Calculated properties

Within HSE06, RbK2NpO5 (Immm) is found to have a calculated least direct gap of 3.19 eV, a calculated band gap with spin-orbit coupling of 2.64 eV and a calculated least direct gap with spin-orbit coupling of 2.77 eV.